[a mean-field microkinetic model on r²SCAN+rVV10//rev-vdW-DF2 (worse than guessing on published processes)] thermal ALD of Ir on Ir(100) from IrF6, then SiH4, doses: 10 Pa for 2 s then 100 Pa for 10 s, with 5 s purges (remark: this model missed its lab check; some by-products' volatility is assumed; no growth of Ir; that may be false, as this functional puts deposition too far uphill): net growth per cycle (GPC) of Ir at 200 °C = 0.00 atoms/nm², net growth per cycle (GPC) of Ir at 300 °C = 0.074 atoms/nm²